Relaxed structures from a DFT study of interstitial Ru in Bi3SbTe6 (R-3m)

They can include metastable forms and reference structures, such as a clean host or a free molecule. Learned potentials proposed many of the starting structures, and made any amorphous part.

A periodic cell (Bi18RuSb6Te36, atomic moments summing to 1.6 μB), relaxed in r2SCAN+rVV10 with forces of up to 0.21 eV/Å left:
61
Lattice="-4.3691 -2.5225 -10.4233 8.7383 5.045 -10.4233 0 -15.1351 0" pbc="T T T"
Sb 4.348 -7.611 -18.837
Bi 4.32 -0.055 -18.8
Te 2.106 -13.917 -17.115
Te 4.348 -10.06 -17.112
Te 2.263 -6.354 -17.052
Te 4.314 -2.572 -17.049
Te -0.028 -5.07 -14.319
Te -0.04 -12.712 -14.166
Te 2.222 -8.801 -14.18
Te 6.455 -8.834 -14.165
Te 4.38 -5.137 -14.241
Te 6.548 -1.276 -14.209
Te 2.122 -1.225 -14.243
Te 4.353 2.496 -14.213
Bi 2.178 -3.8 -12.626
Bi 2.169 -11.387 -12.454
Bi -0.007 -7.568 -12.496
Sb 4.36 -7.565 -12.467
Bi -2.176 -3.807 -12.494
Bi 6.534 -3.795 -12.488
Sb 0.007 -0.028 -12.471
Bi 4.359 -0.028 -12.489
Bi -2.21 -11.388 -12.428
Bi 6.519 3.761 -12.428
Te 2.17 -13.849 -10.47
Te -2.289 -6.378 -10.513
Te 6.581 -6.347 -10.471
Te -2.186 -13.931 -10.425
Te -0.015 -10.089 -10.42
Te 4.329 -10.082 -10.423
Te 2.181 -6.258 -10.433
Te -4.366 -2.556 -10.419
Te 0.053 -2.566 -10.431
Te 4.248 -2.604 -10.382
Te 8.693 -2.546 -10.416
Te 6.518 1.214 -10.417
Ru 2.022 -3.891 -8.873
Bi -0.036 -12.652 -8.401
Sb 4.331 -12.632 -8.413
Bi -2.242 -8.862 -8.377
Bi 6.513 -8.859 -8.402
Bi 2.151 -8.838 -8.352
Sb -0.197 -5.169 -8.368
Bi -2.199 -1.302 -8.352
Bi 6.485 -1.315 -8.37
Bi 4.438 -5.192 -8.299
Bi 2.103 -1.148 -8.298
Te -2.25 -11.415 -6.693
Te 2.21 -11.404 -6.689
Te -0.023 -7.558 -6.608
Te -2.181 -3.824 -6.608
Te 4.381 0.07 -6.627
Te -0.096 -15.127 -6.534
Te 4.342 -7.673 -6.537
Te 2.182 -3.797 -6.321
Te -0.021 -10.106 -3.787
Te 2.238 1.259 -3.759
Te 2.108 -6.322 -3.726
Te -0.039 -2.596 -3.725
Bi -0.028 -12.628 -2.033
Sb 0.001 -5.055 -1.994

A periodic cell (Bi36RuSb12Te72, charge -2), relaxed in r2SCAN+rVV10:
121
Lattice="-4.3691 -12.6126 10.4233 -13.1074 2.5225 10.4233 -13.1074 -2.5225 -10.4233" pbc="T T T"
Te -10.945 -3.832 -6.588
Te -15.497 -3.745 -6.58
Te -13.158 -2.527 -3.772
Te -15.327 -6.288 -3.737
Te -10.881 -6.28 -3.699
Te -17.515 -2.592 -3.715
Te -8.757 -2.603 -3.722
Bi -15.322 -8.851 -2.02
Sb -17.509 -5.088 -2.027
Bi -13.147 -5.05 -2.02
Sb -8.739 -5.059 -1.989
Bi -19.695 -1.281 -2.026
Bi -15.328 -1.284 -2.01
Bi -10.96 -1.286 -2.034
Bi -6.54 -1.28 -2.042
Te -15.301 -11.357 0
Te -17.496 -7.581 -0.012
Te -13.121 -7.575 0.021
Te -8.729 -7.562 0.02
Te -19.648 -3.846 -0.04
Te -15.327 -3.798 0.029
Te -10.942 -3.791 0.013
Te -6.554 -3.784 -0.015
Te -13.135 -0.023 0.013
Te -8.748 -0.009 -0.017
Te -17.51 -0.022 0.052
Sb -21.677 -2.415 1.823
Sb -17.496 -10.102 1.978
Bi -13.124 -10.125 2.035
Bi -23.959 -6.341 1.975
Bi -15.338 -6.307 2.031
Bi -10.918 -6.305 2.042
Bi -6.528 -6.285 2.014
Sb -13.121 -2.536 1.985
Bi -8.743 -2.546 2.007
Bi -26.208 -2.429 1.986
Bi -19.69 -13.9 2.064
Bi -15.297 -13.933 2.098
Bi -21.88 -10.109 2.053
Bi -19.728 -6.284 2.08
Bi -17.509 -2.515 2.121
Sb -4.346 -2.477 2.071
Ru -23.788 -3.636 2.286
Te -17.497 -12.549 3.729
Te -19.626 -8.881 3.719
Te -15.384 -8.884 3.718
Te -10.868 -8.873 3.725
Te -13.129 -4.991 3.727
Te -4.306 -4.969 3.714
Te -15.226 -1.303 3.739
Te -10.988 -1.298 3.704
Te -6.52 -1.294 3.709
Te -21.861 -12.621 3.771
Te -13.129 -12.62 3.829
Te -24.109 -9.027 3.823
Te -21.917 -5.054 3.821
Te -17.527 -5.076 3.812
Te -26.092 -4.977 3.768
Te -8.716 -5.049 3.781
Te -19.635 -1.245 3.903
Te -13.121 -7.586 6.6
Te -4.353 -7.563 6.588
Te -15.321 -3.803 6.617
Te -10.992 -3.761 6.649
Te -6.416 -3.8 6.619
Te -17.476 0.006 6.608
Te -8.739 0.004 6.601
Te -24.099 -11.342 6.716
Te -19.642 -11.347 6.72
Te -15.381 -11.332 6.703
Te -10.866 -11.323 6.691
Te -6.611 -11.305 6.679
Te -17.52 -7.687 6.694
Te -8.733 -7.656 6.668
Te -26.204 -7.602 6.689
Te -21.86 -7.605 6.665
Te -19.767 -3.767 6.696
Te -13.112 -0.062 6.662
Bi -10.931 -6.304 8.344
Bi -8.725 -2.542 8.33
Bi -10.924 1.284 8.343
Sb -26.25 -10.091 8.405
Bi -21.866 -10.104 8.42
Sb -17.486 -10.091 8.437
Bi -13.118 -10.078 8.379
Sb -8.736 -10.092 8.424
Bi -4.365 -10.06 8.36
Bi -24.04 -6.334 8.406
Bi -19.671 -6.318 8.4
Bi -15.285 -6.299 8.357
Bi -6.533 -6.327 8.354
Sb -13.153 -2.553 8.405
Bi -17.459 -2.52 8.362
Bi -15.284 1.253 8.36
Te -10.959 -1.286 10.115
Te -13.12 -5.05 10.344
Te -8.734 -12.61 10.41
Te -26.246 -12.549 10.393
Te -19.663 -8.831 10.445
Te -15.312 -8.843 10.388
Te -10.928 -8.832 10.395
Te -6.564 -8.837 10.399
Te -8.717 -5.062 10.352
Te -17.45 -5.029 10.407
Te -15.285 -1.266 10.361
Te -24.034 -8.842 10.464
Bi -15.312 -11.345 12.43
Bi -10.912 -11.348 12.41
Sb -21.851 -7.564 12.416
Bi -17.448 -7.551 12.442
Bi -15.186 -3.717 12.446
Bi -19.657 -11.342 12.459
Sb -13.061 -7.571 12.49
Bi -24.033 -11.375 12.551
Te -13.122 -10.046 14.129
Te -19.695 -6.326 14.132
Te -15.197 -6.293 14.134
Te -17.467 -10.069 14.2
Te -21.836 -9.997 14.168
Te -15.22 -8.701 17.056
Te -17.456 -10.051 20.801

A periodic cell (Bi36RuSb12Te72, charge -2), relaxed in r2SCAN+rVV10:
121
Lattice="-4.3691 -12.6126 10.4233 -13.1074 2.5225 10.4233 -13.1074 -2.5225 -10.4233" pbc="T T T"
Te -15.356 -3.789 -6.735
Te -15.348 -6.244 -3.783
Te -17.477 -2.56 -3.756
Te -13.127 -2.567 -3.79
Te -8.749 -2.608 -3.759
Bi -15.304 -8.842 -2.104
Bi -15.326 -1.27 -2.082
Bi -10.97 -1.302 -2.055
Bi -6.556 -1.26 -2.095
Sb -17.491 -5.088 -1.997
Bi -13.122 -5.107 -2.021
Sb -8.759 -5.067 -2.025
Bi -19.708 -1.248 -2.042
Te -15.286 -11.363 -0.163
Te -17.471 -7.555 -0.074
Te -21.809 -7.551 -0.011
Te -13.125 -7.613 -0.02
Te -8.765 -7.575 0.016
Te -19.662 -3.785 -0.012
Te -15.289 -3.79 0.005
Te -10.93 -3.784 -0.017
Te -6.561 -3.785 -0.014
Bi -19.664 -13.873 1.917
Bi -15.3 -6.288 1.938
Bi -21.767 -10.099 2.046
Bi -10.952 -6.351 2.045
Bi -24.011 -6.284 2.03
Bi -19.615 -6.339 2.044
Bi -6.579 -6.297 2.031
Bi -26.181 -2.478 2.027
Sb -21.86 -2.468 2.011
Bi -17.491 -2.534 2.03
Sb -13.104 -2.514 2.005
Bi -8.746 -2.536 2.025
Sb -4.359 -2.519 1.995
Bi -15.302 -13.596 2.23
Bi -13.374 -10.23 2.256
Sb -17.224 -10.241 2.354
Te -24.059 -8.866 3.717
Te -6.646 -8.871 3.73
Te -21.835 -4.975 3.715
Te -13.154 -4.988 3.712
Te -4.38 -4.975 3.732
Te -19.733 -1.282 3.72
Te -15.252 -1.295 3.733
Te -10.991 -1.292 3.736
Te -6.503 -1.292 3.724
Te -23.988 -1.248 3.738
Te -21.817 -12.633 3.752
Te -19.589 -8.881 3.79
Te -10.924 -8.896 3.754
Te -8.768 -5.051 3.797
Te -26.203 -5.018 3.784
Te -17.459 -5.047 3.784
Te -17.659 -12.697 4.022
Ru -15.394 -11.307 3.999
Te -15.308 -8.644 4.037
Te -13.047 -12.7 4.064
Te -4.37 -7.554 6.538
Te -24.052 -11.325 6.625
Te -6.632 -11.321 6.624
Te -26.194 -7.62 6.617
Te -21.852 -7.553 6.603
Te -13.061 -7.532 6.628
Te -6.484 -3.729 6.647
Te -13.101 -0.06 6.645
Te -17.483 -0.002 6.585
Te -8.724 0.003 6.572
Te -19.641 -11.288 6.7
Te -15.36 -11.31 6.655
Te -10.857 -11.309 6.663
Te -17.498 -7.606 6.691
Te -8.731 -7.616 6.652
Te -23.969 -3.745 6.659
Te -19.722 -3.746 6.666
Te -15.229 -3.747 6.663
Te -10.971 -3.741 6.662
Bi -4.357 -10.077 8.31
Bi -6.534 -6.306 8.336
Bi -10.899 1.265 8.343
Sb -26.239 -10.083 8.37
Sb -17.547 -10.08 8.416
Bi -13.071 -10.078 8.365
Bi -21.939 -10.048 8.402
Sb -8.673 -10.048 8.425
Bi -24.044 -6.32 8.354
Bi -19.705 -6.301 8.385
Bi -15.284 -6.308 8.383
Bi -10.907 -6.3 8.393
Bi -17.48 -2.493 8.362
Sb -13.111 -2.512 8.389
Bi -8.728 -2.502 8.364
Bi -15.266 1.284 8.374
Te -6.539 -8.828 10.337
Te -26.245 -12.59 10.375
Te -21.879 -12.589 10.44
Te -17.485 -12.604 10.419
Te -13.117 -12.611 10.406
Te -8.737 -12.607 10.395
Te -24.087 -8.811 10.403
Te -19.67 -8.823 10.416
Te -15.293 -8.821 10.422
Te -10.913 -8.822 10.401
Te -17.48 -5.039 10.422
Te -13.104 -5.036 10.415
Te -15.293 -1.254 10.398
Te -10.924 -1.254 10.391
Bi -24.063 -11.329 12.411
Bi -15.31 -11.335 12.442
Bi -10.914 -11.338 12.438
Sb -21.918 -7.556 12.445
Sb -13.087 -7.556 12.423
Bi -15.265 -3.753 12.45
Bi -19.658 -11.33 12.457
Bi -17.484 -7.567 12.452
Te -17.487 -10.086 14.232
Te -21.897 -10.046 14.151
Te -13.107 -10.031 14.154
Te -15.235 -6.331 14.154
Te -15.211 -8.801 17.029
Te -17.463 -10.078 20.771

A periodic cell (Bi18RuSb6Te36, charge -2), relaxed in r2SCAN+rVV10 with forces of up to 0.17 eV/Å left:
61
Lattice="-4.3691 -2.5225 -10.4233 8.7383 5.045 -10.4233 0 -15.1351 0" pbc="T T T"
Te 4.366 2.509 -20.834
Sb 4.396 -7.596 -18.8
Bi 4.327 -0.058 -18.84
Te 4.349 -10.009 -17.072
Te 4.389 -2.559 -17.059
Te 2.149 1.236 -17.077
Te 2.146 -6.288 -17.035
Te 2.278 -1.327 -14.423
Te 4.335 -12.517 -14.292
Te -0.097 -5.055 -14.3
Te 6.779 -1.331 -14.269
Te 0.03 -12.608 -14.242
Te 2.257 -8.761 -14.152
Te 4.431 -5.135 -14.194
Te 6.503 -8.805 -14.14
Bi 4.324 0.001 -12.669
Bi 2.14 -3.737 -12.559
Bi 2.198 -11.332 -12.478
Bi 0.023 -7.516 -12.459
Bi -2.184 -3.792 -12.476
Bi 6.572 -3.773 -12.485
Sb -0.115 -15.003 -12.41
Bi -2.16 -11.347 -12.45
Sb 4.4 -7.525 -12.414
Bi 6.533 3.761 -12.441
Ru 1.98 -1.066 -11.702
Te 0.014 -10.11 -10.413
Te 4.375 -10.107 -10.413
Te -2.183 -6.318 -10.41
Te 2.178 -6.324 -10.378
Te 6.536 -6.29 -10.395
Te 4.259 -2.479 -10.404
Te 8.725 -2.536 -10.409
Te 6.541 1.24 -10.41
Te -2.279 -13.844 -10.284
Te 2.17 -13.845 -10.312
Te -0.029 -2.549 -10.341
Bi -2.2 -8.848 -8.395
Bi 2.195 -8.797 -8.391
Bi 6.529 -8.827 -8.377
Sb -0.004 -5.06 -8.365
Sb 4.366 2.51 -8.356
Bi 0.011 -12.643 -8.331
Bi 4.339 -5.008 -8.348
Bi -2.187 -1.287 -8.32
Bi 6.511 -1.275 -8.345
Bi 2.123 -1.249 -8.318
Te 0.033 -7.547 -6.669
Te -2.256 -11.386 -6.644
Te 2.253 -11.403 -6.635
Te 4.379 -7.56 -6.606
Te -2.152 -3.851 -6.634
Te 2.085 -3.856 -6.606
Te 4.373 0.07 -6.614
Te -0.061 -15.135 -6.526
Te 0.001 -10.103 -3.768
Te 2.205 1.241 -3.769
Te 2.177 -6.309 -3.731
Te -0.023 -2.616 -3.731
Bi 0.01 -12.617 -2.007
Sb 0.005 -5.089 -2.033

A periodic cell (Bi18RuSb6Te36, charge +3, atomic moments summing to 0.8 μB), relaxed in r2SCAN+rVV10:
61
Lattice="-4.3691 -2.5225 -10.4233 8.7383 5.045 -10.4233 0 -15.1351 0" pbc="T T T"
Sb 4.23 -7.611 -18.852
Bi 4.404 0.013 -18.839
Te 4.35 -10.04 -17.085
Te 2.193 -6.383 -17.071
Te 2.165 1.153 -17.085
Te 4.441 -2.61 -16.998
Ru 6.526 -3.815 -15.657
Te 0.035 -5.004 -14.278
Te 6.617 -1.414 -14.259
Te 4.398 2.452 -14.263
Te -0.016 -12.688 -14.196
Te 2.305 -8.806 -14.194
Te 6.473 -8.846 -14.183
Te 4.484 -5.058 -14.21
Te 2.086 -1.238 -14.178
Sb -0.056 -15.078 -12.472
Bi 2.23 -11.408 -12.513
Bi -2.144 -11.269 -12.451
Bi 0.061 -7.527 -12.523
Bi 2.174 -3.772 -12.498
Bi -2.182 -3.741 -12.536
Bi 4.343 -0.06 -12.515
Bi 6.568 3.709 -12.476
Sb 4.382 -7.666 -12.443
Bi 6.56 -3.788 -12.35
Te -2.218 -6.317 -10.566
Te -0.002 -10.102 -10.53
Te 4.345 -10.058 -10.451
Te -2.209 -13.849 -10.448
Te 2.186 -6.318 -10.439
Te 0.014 -2.578 -10.413
Te 8.729 -2.535 -10.43
Te 2.178 1.248 -10.439
Te 6.562 1.208 -10.431
Te 8.73 5.032 -10.428
Te 6.585 -6.325 -10.305
Te 4.365 -2.523 -10.342
Bi -2.21 -8.843 -8.49
Bi -2.209 -16.346 -8.391
Bi 0.03 -12.589 -8.395
Bi 2.186 -8.857 -8.364
Bi 4.303 -5.098 -8.358
Sb -0.019 -4.961 -8.432
Bi 6.512 -1.354 -8.391
Bi 2.132 -1.224 -8.353
Sb 4.408 2.453 -8.402
Bi 6.535 -8.892 -8.328
Te 2.265 -11.4 -6.7
Te -2.118 -3.792 -6.705
Te 2.054 -3.83 -6.676
Te 4.372 0.058 -6.667
Te -0.034 -15.085 -6.614
Te -2.254 -11.246 -6.621
Te -0.137 -7.579 -6.649
Te 4.317 -7.623 -6.591
Te -0.093 -10.011 -3.871
Te 2.193 -13.788 -3.794
Te 2.173 -6.254 -3.793
Te 0.007 -2.598 -3.778
Bi -0.055 -12.607 -2.092
Sb 0.137 -5.02 -2.008

A periodic cell (Bi18RuSb6Te36, charge +4, net moment 2 μB), relaxed in HSE06:
61
Lattice="-4.3691 -2.5225 -10.4233 8.7383 5.045 -10.4233 0 -15.1351 0" pbc="T T T"
Sb 4.32 -7.538 -18.757
Bi 4.439 -0.066 -18.807
Te 1.956 1.126 -17.167
Te 4.316 -10.023 -17.076
Te 2.224 -6.287 -17.112
Te 4.411 -2.535 -17.078
Te 4.441 2.562 -14.263
Te 2.262 -8.786 -14.184
Te 6.526 -8.748 -14.198
Te -0.008 -5.091 -14.199
Te 4.331 -5.071 -14.162
Te 6.629 -1.214 -14.184
Te 0.02 -12.895 -14.114
Te 1.951 -1.1 -14.114
Bi -2.256 -11.39 -12.465
Bi 2.324 -11.318 -12.487
Bi 0.035 -7.627 -12.463
Sb 4.37 -7.511 -12.51
Bi -2.161 -3.876 -12.472
Bi 2.115 -3.826 -12.467
Bi 6.521 -3.723 -12.464
Bi 4.466 0.103 -12.487
Bi 6.619 3.822 -12.522
Sb -0.006 -0.003 -12.171
Te 4.358 -10.079 -10.528
Te 6.556 1.245 -10.529
Te 0.016 -10.116 -10.426
Te -2.196 -6.285 -10.426
Te 2.185 -6.307 -10.427
Te 6.566 -6.327 -10.425
Te 4.353 -2.496 -10.427
Te 2.185 1.262 -10.421
Te -2.184 -13.856 -10.318
Te 0.014 -2.531 -10.32
Sb 4.378 2.527 -8.667
Bi -0.096 -12.714 -8.361
Bi -2.154 -8.888 -8.389
Bi 2.256 -8.786 -8.388
Bi 6.531 -8.736 -8.38
Bi 4.334 -4.987 -8.39
Bi 2.048 -1.292 -8.361
Bi 6.627 -1.222 -8.389
Sb 0 -5.102 -8.333
Bi -2.247 -1.297 -8.328
Te 2.419 -11.51 -6.731
Te -2.26 -11.397 -6.665
Te 0.037 -7.543 -6.689
Te 4.379 -7.521 -6.654
Te -2.154 -3.862 -6.651
Te 2.109 -3.828 -6.665
Te 4.354 0.283 -6.73
Te -0.069 -15.173 -6.586
Ru 4.37 2.524 -5.212
Te -0.042 -10.077 -3.776
Te 0.053 -2.588 -3.773
Te 2.418 -13.736 -3.678
Te 2.144 -6.326 -3.738
Sb 0.049 -5.074 -2.087
Bi -0.068 -12.545 -2.046
Te 0 -7.566 -0.003
Te 0.002 0.002 -0.002

A periodic cell (Bi18RuSb6Te36, charge +3, net moment 1 μB), relaxed in HSE06:
61
Lattice="-4.3691 -2.5225 -10.4233 8.7383 5.045 -10.4233 0 -15.1351 0" pbc="T T T"
Sb 4.321 -7.538 -18.758
Bi 4.428 -0.059 -18.807
Te 4.318 -10.022 -17.072
Te 2.215 -6.273 -17.116
Te 4.412 -2.533 -17.086
Te 1.985 1.141 -17.141
Te 4.436 2.558 -14.265
Te 2.257 -8.786 -14.179
Te 6.524 -8.748 -14.202
Te -0.01 -5.09 -14.189
Te 4.326 -5.056 -14.159
Te 6.626 -1.216 -14.179
Te 0.018 -12.874 -14.122
Te 1.969 -1.111 -14.123
Bi -2.248 -11.396 -12.461
Bi 2.329 -11.327 -12.476
Bi 0.035 -7.623 -12.456
Sb 4.369 -7.512 -12.51
Bi -2.162 -3.863 -12.471
Bi 2.114 -3.815 -12.462
Bi 6.524 -3.724 -12.457
Bi 4.462 0.112 -12.475
Bi 6.613 3.818 -12.522
Sb -0.002 0 -12.195
Te 4.37 -10.066 -10.535
Te 6.574 1.248 -10.536
Te 0.023 -10.129 -10.426
Te -2.193 -6.29 -10.426
Te 2.185 -6.306 -10.426
Te 6.563 -6.322 -10.424
Te 4.346 -2.482 -10.426
Te 2.185 1.262 -10.423
Te -2.202 -13.859 -10.313
Te 0.001 -2.545 -10.313
Sb 4.373 2.524 -8.647
Bi -0.091 -12.724 -8.374
Bi -2.156 -8.887 -8.394
Bi 2.256 -8.796 -8.39
Bi 6.533 -8.75 -8.379
Bi 4.334 -4.99 -8.395
Bi 2.042 -1.283 -8.373
Bi 6.619 -1.216 -8.392
Sb 0.001 -5.101 -8.335
Bi -2.24 -1.293 -8.328
Te 2.4 -11.499 -6.725
Te -2.256 -11.393 -6.67
Te 0.043 -7.557 -6.691
Te 4.381 -7.521 -6.663
Te 2.113 -3.827 -6.67
Te 4.355 0.262 -6.725
Te -0.065 -15.169 -6.584
Te -2.153 -3.863 -6.648
Ru 4.37 2.524 -5.212
Te -0.043 -10.078 -3.766
Te 0.052 -2.59 -3.777
Te 2.389 -13.754 -3.706
Te 2.154 -6.338 -3.734
Sb 0.049 -5.074 -2.087
Bi -0.057 -12.553 -2.045
Te 0.001 -7.567 -0.002
Te 0.002 0.001 -0.002

A periodic cell (Bi18RuSb6Te36, charge +2), relaxed in HSE06:
61
Lattice="-4.3691 -2.5225 -10.4233 8.7383 5.045 -10.4233 0 -15.1351 0" pbc="T T T"
Sb 4.342 -7.553 -18.798
Bi 4.401 -0.054 -18.803
Te 4.329 -10.02 -17.096
Te 2.225 -6.288 -17.129
Te 4.405 -2.53 -17.077
Te 2.05 1.182 -17.075
Te 0.022 -12.821 -14.197
Te 2.26 -8.797 -14.159
Te 6.518 -8.758 -14.18
Te -0.01 -5.086 -14.2
Te 6.619 -1.211 -14.16
Te 2.018 -1.135 -14.198
Te 4.427 2.556 -14.25
Te 4.334 -5.069 -14.149
Bi -2.235 -11.392 -12.478
Bi 2.316 -11.345 -12.459
Bi 0.027 -7.616 -12.461
Sb 4.373 -7.544 -12.471
Bi -2.152 -3.835 -12.479
Bi 2.123 -3.806 -12.48
Bi 6.527 -3.735 -12.461
Bi 4.441 0.111 -12.459
Bi 6.603 3.812 -12.496
Sb 0.043 0.025 -12.355
Te 4.366 -10.082 -10.511
Te 6.558 1.254 -10.511
Te 0.023 -10.129 -10.426
Te -2.198 -6.28 -10.428
Te 2.186 -6.304 -10.43
Te 6.57 -6.33 -10.429
Te 4.346 -2.483 -10.426
Te 2.189 1.264 -10.419
Te -2.19 -13.863 -10.339
Te 0.005 -2.533 -10.34
Bi -0.07 -12.721 -8.393
Bi -2.162 -8.877 -8.393
Bi 2.247 -8.804 -8.385
Bi 6.523 -8.774 -8.378
Sb -0.001 -5.074 -8.374
Bi 4.342 -5.001 -8.395
Bi -2.227 -1.286 -8.354
Bi 2.055 -1.266 -8.392
Bi 6.608 -1.221 -8.388
Sb 4.327 2.498 -8.407
Te -2.251 -11.398 -6.691
Te 0.035 -7.542 -6.706
Te 4.38 -7.53 -6.654
Te -2.147 -3.853 -6.672
Te 2.113 -3.819 -6.691
Te -0.054 -15.163 -6.598
Te 2.315 -11.452 -6.632
Te 4.352 0.163 -6.633
Ru 4.368 2.522 -5.244
Te 2.352 -13.773 -3.761
Te -0.038 -10.08 -3.778
Te 0.044 -2.59 -3.756
Te 2.145 -6.324 -3.727
Bi -0.028 -12.558 -2.055
Sb 0.022 -5.054 -2.049
Te 0.003 -7.567 -0.006
Te 0.004 0.002 -0.004

A periodic cell (Bi18RuSb6Te36, charge +1, net moment 1 μB), relaxed in HSE06 with forces of up to 0.12 eV/Å left:
61
Lattice="-4.3691 -2.5225 -10.4233 8.7383 5.045 -10.4233 0 -15.1351 0" pbc="T T T"
Sb 4.355 -7.566 -18.796
Bi 4.376 -0.066 -18.834
Te 4.339 -10.021 -17.121
Te 2.232 -6.305 -17.144
Te 4.397 -2.531 -17.088
Te 2.12 1.222 -17.007
Te 0.01 -12.83 -14.194
Te 2.26 -8.818 -14.16
Te 6.515 -8.765 -14.167
Te 0.001 -5.094 -14.208
Te 4.346 -5.073 -14.161
Te 6.6 -1.202 -14.16
Te 2.004 -1.141 -14.194
Te 4.414 2.548 -14.222
Bi -2.209 -11.362 -12.494
Bi 2.257 -11.366 -12.477
Bi 0.026 -7.617 -12.484
Bi -2.13 -3.809 -12.494
Bi 2.162 -3.799 -12.495
Bi 6.525 -3.736 -12.483
Bi 4.393 0.071 -12.476
Bi 6.602 3.811 -12.476
Sb 4.377 -7.587 -12.436
Sb 0.048 0.028 -12.287
Te 4.37 -10.072 -10.495
Te 6.569 1.253 -10.495
Te -2.187 -13.864 -10.369
Te 0.018 -10.126 -10.427
Te -2.196 -6.271 -10.44
Te 2.19 -6.3 -10.44
Te 6.577 -6.334 -10.438
Te -4.353 -2.513 -10.438
Te 0.006 -2.529 -10.37
Te 4.346 -2.488 -10.426
Te 2.178 1.257 -10.42
Bi -0.038 -12.678 -8.38
Bi -2.18 -8.867 -8.401
Bi 2.218 -8.795 -8.421
Bi 6.501 -8.79 -8.409
Sb -0.006 -5.057 -8.372
Bi 4.338 -5.021 -8.4
Bi -2.201 -1.271 -8.37
Bi 2.107 -1.261 -8.38
Bi 6.602 -1.248 -8.423
Sb 4.321 2.494 -8.156
Te -2.246 -11.386 -6.689
Te 0.024 -7.527 -6.719
Te 4.376 -7.539 -6.665
Te -2.141 -3.844 -6.696
Te 2.125 -3.819 -6.688
Te -0.026 -15.148 -6.611
Te 2.206 -11.36 -6.571
Te 4.373 0.021 -6.573
Ru 4.345 2.507 -5.364
Te -0.039 -10.065 -3.785
Te 2.37 1.37 -3.803
Te 2.146 -6.311 -3.737
Te 0.037 -2.588 -3.742
Bi 0.004 -12.551 -2.069
Sb -0.014 -5.029 -2.013
Te 0.009 -7.565 -0.017

A periodic cell (Bi18RuSb6Te36, net moment 2 μB), relaxed in HSE06 with forces of up to 0.19 eV/Å left:
61
Lattice="-4.3691 -2.5225 -10.4233 8.7383 5.045 -10.4233 0 -15.1351 0" pbc="T T T"
Sb 4.355 -7.579 -18.811
Bi 4.36 -0.049 -18.829
Te 4.347 -10.024 -17.131
Te 2.234 -6.324 -17.145
Te 4.376 -2.529 -17.079
Te 2.174 1.255 -17.01
Te 0 -12.807 -14.207
Te 2.256 -8.814 -14.151
Te 6.514 -8.776 -14.153
Te 0.002 -5.076 -14.214
Te 4.358 -5.084 -14.16
Te 2.018 -1.164 -14.208
Te 4.411 2.546 -14.216
Te 6.601 -1.206 -14.15
Bi 2.24 -11.368 -12.476
Bi -2.202 -11.35 -12.497
Bi 0.012 -7.59 -12.483
Bi -2.137 -3.774 -12.49
Bi 2.176 -3.798 -12.496
Bi 6.541 -3.761 -12.484
Bi 4.381 0.056 -12.475
Bi 6.587 3.804 -12.461
Sb 4.391 -7.595 -12.423
Sb 0.051 0.028 -12.331
Te 4.363 -10.07 -10.486
Te 6.567 1.246 -10.487
Te -2.182 -13.862 -10.384
Te 0.01 -10.12 -10.427
Te -2.193 -6.289 -10.434
Te 2.189 -6.301 -10.439
Te 6.564 -6.322 -10.433
Te -4.356 -2.515 -10.432
Te 0.011 -2.526 -10.383
Te 4.349 -2.499 -10.427
Te 2.173 1.255 -10.427
Bi -0.023 -12.662 -8.375
Bi -2.197 -8.842 -8.404
Bi 2.198 -8.795 -8.418
Bi 6.507 -8.813 -8.405
Sb -0.017 -5.05 -8.388
Bi 4.351 -5.048 -8.405
Bi -2.189 -1.264 -8.385
Bi 2.13 -1.257 -8.376
Bi 6.591 -1.266 -8.421
Sb 4.347 2.509 -8.103
Te -2.248 -11.385 -6.699
Te 4.368 -7.556 -6.655
Te 0.009 -7.513 -6.721
Te -2.137 -3.835 -6.706
Te 2.124 -3.822 -6.698
Te 2.186 -11.338 -6.567
Te -0.02 -0.012 -6.616
Te 4.383 -0.007 -6.569
Ru 4.354 2.513 -5.385
Te -0.026 -10.075 -3.793
Te 2.325 1.343 -3.791
Te 2.144 -6.295 -3.737
Te 0.026 -2.583 -3.727
Bi 0.031 -12.576 -2.066
Sb -0.013 -5.013 -1.999
Te 0.007 -7.566 -0.016

A periodic cell (Bi18RuSb6Te36, charge -2), relaxed in HSE06:
61
Lattice="-4.3691 -2.5225 -10.4233 8.7383 5.045 -10.4233 0 -15.1351 0" pbc="T T T"
Sb 4.325 -7.558 -18.827
Bi 4.305 -0.023 -18.785
Te 2.11 -13.887 -17.133
Te 4.309 -10.006 -17.12
Te 2.344 -6.294 -17.084
Te 4.356 -2.539 -17.038
Te -0.01 -12.678 -14.177
Te 6.507 -8.823 -14.176
Te -0.01 -5.066 -14.189
Te 4.406 -5.123 -14.17
Te 6.54 -1.28 -14.241
Te 2.151 -1.207 -14.173
Te 4.362 2.51 -14.201
Te 2.238 -8.769 -14.141
Bi -2.21 -11.379 -12.451
Bi 0.008 -7.564 -12.459
Sb 4.405 -7.548 -12.471
Bi -2.165 -3.799 -12.461
Bi 6.538 -3.782 -12.485
Sb 0.043 0.001 -12.476
Bi 4.373 -0.032 -12.484
Bi 2.2 -11.402 -12.44
Bi 2.149 -3.815 -12.387
Bi 6.528 3.758 -12.448
Te -2.309 -6.391 -10.525
Te 2.203 -6.387 -10.476
Te 6.577 -6.311 -10.462
Te -0.048 -2.486 -10.476
Te 2.202 1.263 -10.46
Te -2.172 -13.924 -10.435
Te -4.361 -10.101 -10.429
Te -0.015 -10.126 -10.408
Te 4.343 -10.073 -10.432
Te 8.71 -10.102 -10.408
Te 4.344 -2.55 -10.398
Te 6.559 1.254 -10.427
Ru 1.722 -4.068 -9.149
Bi -0.026 -12.71 -8.396
Bi -2.228 -8.889 -8.357
Bi 6.466 -8.822 -8.396
Sb -0.294 -5.223 -8.356
Bi 6.548 -1.277 -8.361
Sb 4.366 2.46 -8.404
Bi -2.248 -16.423 -8.33
Bi 2.136 -8.889 -8.33
Bi 4.216 -5.098 -8.275
Bi 2.074 -1.389 -8.277
Te 2.236 -11.467 -6.695
Te -2.224 -11.43 -6.707
Te 4.468 0.11 -6.661
Te -0.107 -15.174 -6.556
Te 4.289 -7.661 -6.556
Te -0.012 -7.65 -6.58
Te -2.256 -3.767 -6.58
Te 2.263 -3.752 -6.515
Te -0.004 -10.112 -3.781
Te 2.108 -6.319 -3.748
Te -0.04 -2.599 -3.748
Te 2.272 1.261 -3.721
Sb 0.019 -5.045 -2.054
Bi -0.026 -12.591 -2.018
